Mn3Br4Cl4 in C2/m by r²SCAN+rVV10 -> net magnetization 0.28 μB/atom
EuOs2B2 in Fddd by r2SCAN -> net magnetization 1.24 μB/atom
Ba2CrF6 in I4/mmm, No. 139 by r²SCAN+U (remark: the magnetic order is undecided) -> net magnetization 0.44 μB/atom
BiRhTm in P-62m, No. 189 by r2SCAN (remark: 4f moments left out) -> net magnetization 0.00 μB/atom